Calculated properties

According to SevenNet-0 (machine-learned potential), the Nb-Mn compound Nb$_8$Mn (No. 139) has a polycrystalline shear modulus in the Voigt-Reuss-Hill approximation of 22.54 GPa, a Hill-averaged Young's modulus of 64.88 GPa, a C11 of 207.3 GPa, a C12 of 154.4 GPa, a C13 of 161.8 GPa and a C33 of 226.8 GPa.
According to PET-MAD-S 1.6 (machine-learned potential), ordered ZnS$_{0.25}$Se$_{0.25}$Te$_{0.5}$ (No. 121) has a polycrystalline shear modulus in the Voigt-Reuss-Hill approximation of 27.18 GPa, a Hill-averaged Young's modulus of 70.02 GPa, a C11 of 78.53 GPa, a C12 of 43.27 GPa, a C13 of 43.60 GPa and a C33 of 77.85 GPa.
According to DFT (PBEsol), B$_7$PSb$_6$ (No. 119) has a polycrystalline shear modulus in the Voigt-Reuss-Hill approximation of 89.51 GPa, a Hill-averaged Young's modulus of 211.9 GPa, a C11 of 239.5 GPa, a C12 of 29.60 GPa, a C13 of 65.97 GPa and a C33 of 203.3 GPa.
According to MACE-MPA-0 (machine-learned potential), Y2CuGa (P4/mmm) has a polycrystalline shear modulus in the Voigt-Reuss-Hill approximation of 37.58 GPa, a Hill-averaged Young's modulus of 95.93 GPa, a C11 of 111.6 GPa, a C12 of 51.18 GPa, a C13 of 52.64 GPa and a C33 of 107.5 GPa.
At the MACE-MPA-0+D3(BJ) (machine-learned potential) level, Hg$_2$Ga$_2$O$_5$ (mercury gallium oxide) (No. 160) shows a polycrystalline shear modulus in the Voigt-Reuss-Hill approximation of 25.52 GPa, a Hill-averaged Young's modulus of 71.85 GPa, a C11 of 159.3 GPa, a C12 of 116.0 GPa, a C13 of 88.04 GPa and a C33 of 282.8 GPa.
According to PET-MAD-S 1.6 (machine-learned potential), the Ag-Ga-Sn compound AgGaSn$_2$ (No. 123) has a polycrystalline shear modulus in the Voigt-Reuss-Hill approximation of 9.92 GPa, a Hill-averaged Young's modulus of 27.99 GPa, a C11 of 76.57 GPa, a C12 of 46.69 GPa, a C13 of 41.56 GPa and a C33 of 60.08 GPa.
At the DFT-LDA level, ZnHfN$_2$ (zinc hafnium nitride) (No. 166) shows a polycrystalline shear modulus in the Voigt-Reuss-Hill approximation of 82.79 GPa, a Hill-averaged Young's modulus of 222.3 GPa, a C11 of 494.3 GPa, a C12 of 150.9 GPa and a C13 of 123.0 GPa.
At the SevenNet-0 (machine-learned potential) level, HfZr3V4Sn4 (Amm2) (remark: doubtful: it relaxed to a cell whose proportions differ from the given one's by over 8%) shows a polycrystalline shear modulus in the Voigt-Reuss-Hill approximation of 23.59 GPa, a Hill-averaged Young's modulus of 64.71 GPa, a frequency of the highest optical mode at Γ in the computed cell of 240.1 cm^-1, an energy of mixing ΔE$_{mix}$ (reference states: HfVSn and ZrVSn, both in space group I4/mmm) of -0.089 meV per atom, a polycrystalline Poisson's ratio ν (Hill average) of 0.372 and a longitudinal sound velocity v$_l$ (polycrystalline) of 3.885 km s⁻¹.
According to r2SCAN meta-GGA, BaCdAsH (No. 129) has a polycrystalline shear modulus in the Voigt-Reuss-Hill approximation of 25.19 GPa, a Hill-averaged Young's modulus of 62.46 GPa, a C11 of 97.85 GPa, a C12 of 17.75 GPa and a C13 of 27.15 GPa.
At the PET-OMAD-S (machine-learned potential) level, the Ca-Cu-Ga compound CaCu$_2$Ga$_3$ (No. 191) shows a polycrystalline shear modulus in the Voigt-Reuss-Hill approximation of 45.15 GPa, a Hill-averaged Young's modulus of 112.8 GPa, a C11 of 123.6 GPa, a C12 of 38.66 GPa, a C13 of 47.27 GPa and a C33 of 171.5 GPa.
At the PET-OMat-S (machine-learned potential) level, MgCd4SSe4 (Imm2) shows a polycrystalline shear modulus in the Voigt-Reuss-Hill approximation of 16.18 GPa, a Hill-averaged Young's modulus of 43.46 GPa, a polycrystalline Poisson's ratio ν (Hill average) of 0.343, a longitudinal sound velocity v$_l$ (polycrystalline) of 3.756 km s⁻¹, a speed of sound (shear waves, polycrystal) of 1.837 km s⁻¹ and a Debye temperature derived from elastic moduli of 201.2 K.
At the MACE-MPA-0 (machine-learned potential) level, triclinic Mg1 S1 Sc2 Se1 Te2 (P1, triclinic) shows a polycrystalline shear modulus in the Voigt-Reuss-Hill approximation of 8.93 GPa, a Hill-averaged Young's modulus of 23.46 GPa, a polycrystalline Poisson's ratio ν (Hill average) of 0.314, a longitudinal sound velocity v$_l$ (polycrystalline) of 3.078 km s⁻¹, a speed of sound (shear waves, polycrystal) of 1.604 km s⁻¹ and a Debye temperature derived from elastic moduli of 166.9 K.
According to PET-OMAD-S (machine-learned potential), CdHg3Zn2Se6 (Cm) has a polycrystalline shear modulus in the Voigt-Reuss-Hill approximation of 17.39 GPa, a Hill-averaged Young's modulus of 47.04 GPa, a frequency of the highest optical mode at Γ in the computed cell of 214.1 cm^-1, an energy of mixing ΔE$_{mix}$ (reference states: Hg$_2$ZnSe$_3$ and Cd$_2$ZnSe$_3$, both in space group P3m1) of 1.567 meV per atom, a polycrystalline Poisson's ratio ν (Hill average) of 0.352 and a longitudinal sound velocity v$_l$ (polycrystalline) of 3.325 km s⁻¹.
According to MACE-MPA-0+D3(BJ) (machine-learned potential), ordered Ga$_2$S$_2$Te$_{0.5}$Se$_{0.5}$ (No. 44) has a polycrystalline shear modulus in the Voigt-Reuss-Hill approximation of 19.05 GPa, a Hill-averaged Young's modulus of 47.04 GPa, a polycrystalline Poisson's ratio ν (Hill average) of 0.234, a longitudinal sound velocity v$_l$ (polycrystalline) of 3.667 km s⁻¹, a speed of sound (shear waves, polycrystal) of 2.160 km s⁻¹ and a Debye temperature derived from elastic moduli of 243.9 K.
At the PET-OMat-S (machine-learned potential) level, the Pd-Pt-Au-In compound Pd$_3$Pt$_2$AuIn$_6$ (No. 71) shows a polycrystalline shear modulus in the Voigt-Reuss-Hill approximation of 25.25 GPa, a Hill-averaged Young's modulus of 70.22 GPa, a frequency of the highest optical mode at Γ in the computed cell of 154.8 cm^-1, an energy of mixing ΔE$_{mix}$ (reference states: PdPtIn$_2$ and PdAuIn$_2$, both in space group Fm-3m) of -1.049 meV per atom, a polycrystalline Poisson's ratio ν (Hill average) of 0.390 and a longitudinal sound velocity v$_l$ (polycrystalline) of 3.437 km s⁻¹.
According to SevenNet-l3i5 (machine-learned potential), ordered In$_{0.6}$Ga$_{0.4}$P$_{0.4}$Sb$_{0.6}$ (No. 160) has a polycrystalline shear modulus in the Voigt-Reuss-Hill approximation of 18.07 GPa, a Hill-averaged Young's modulus of 46.85 GPa, a C11 of 62.09 GPa, a C12 of 27.05 GPa, a C13 of 23.45 GPa and a C33 of 73.20 GPa.
According to MACE-MPA-0 (machine-learned potential), the Zn-Sc-Zr compound ZnScZr$_2$ (No. 99) has a polycrystalline shear modulus in the Voigt-Reuss-Hill approximation of 33.38 GPa, a Hill-averaged Young's modulus of 87.00 GPa, a C11 of 118.7 GPa, a C12 of 36.18 GPa, a C13 of 66.16 GPa and a C33 of 88.58 GPa.
According to BLYP, the Mg-Hg-Pb compound Mg$_2$HgPb (No. 225) has a polycrystalline shear modulus in the Voigt-Reuss-Hill approximation of 4.10 GPa, a Hill-averaged Young's modulus of 11.79 GPa, a C11 of 47.99 GPa, a C12 of 24.55 GPa, a C44 of 1.65 GPa and a polycrystalline Poisson's ratio ν (Hill average) of 0.439.
According to PET-MAD-S 1.6 (machine-learned potential), ordered In$_{0.8}$Al$_{0.2}$As$_{0.8}$Sb$_{0.2}$ (No. 160) has a polycrystalline shear modulus in the Voigt-Reuss-Hill approximation of 25.04 GPa, a Hill-averaged Young's modulus of 65.20 GPa, a C11 of 91.71 GPa, a C12 of 37.68 GPa, a C13 of 32.91 GPa and a C33 of 104.0 GPa.
At the PET-OMat-S (machine-learned potential) level, MgAgAlTe3 (Cm) shows a polycrystalline shear modulus in the Voigt-Reuss-Hill approximation of 14.02 GPa, a Hill-averaged Young's modulus of 37.48 GPa, a polycrystalline Poisson's ratio ν (Hill average) of 0.336, a longitudinal sound velocity v$_l$ (polycrystalline) of 3.512 km s⁻¹, a speed of sound (shear waves, polycrystal) of 1.745 km s⁻¹ and a Debye temperature derived from elastic moduli of 182.6 K.
At the PET-OMAD-S+D3(BJ) (machine-learned potential) level, ordered Mg$_{0.125}$Hg$_{0.25}$Zn$_{0.625}$Te (No. 156) shows a polycrystalline shear modulus in the Voigt-Reuss-Hill approximation of 16.86 GPa, a Hill-averaged Young's modulus of 45.38 GPa, a C11 of 71.67 GPa, a C12 of 39.48 GPa, a C13 of 33.23 GPa and a C33 of 85.77 GPa.
According to PET-MAD-S 1.6 (machine-learned potential), ordered Ga$_{0.6}$In$_{0.4}$As$_{0.8}$Sb$_{0.2}$ (No. 8) has a polycrystalline shear modulus in the Voigt-Reuss-Hill approximation of 31.86 GPa, a Hill-averaged Young's modulus of 80.35 GPa, a polycrystalline Poisson's ratio ν (Hill average) of 0.261, a hardness (Vickers, empirical estimate) of 4.810 GPa, a longitudinal sound velocity v$_l$ (polycrystalline) of 4.245 km s⁻¹ and a speed of sound (shear waves, polycrystal) of 2.413 km s⁻¹.
At the PET-OMAD-S (machine-learned potential) level, TaNbMoP3 (R3) shows a polycrystalline shear modulus in the Voigt-Reuss-Hill approximation of 109.1 GPa, a Hill-averaged Young's modulus of 275.8 GPa, a C11 of 264.8 GPa, a C12 of 118.0 GPa, a C13 of 163.8 GPa and a C33 of 392.2 GPa.
According to HSE06 hybrid DFT, the Mg-Li-Cu-Zn compound MgLiCuZn (No. 216) has a polycrystalline shear modulus in the Voigt-Reuss-Hill approximation of 18.43 GPa, a Hill-averaged Young's modulus of 49.13 GPa, a C11 of 54.74 GPa, a C12 of 46.11 GPa, a C44 of 42.94 GPa and a polycrystalline Poisson's ratio ν (Hill average) of 0.333.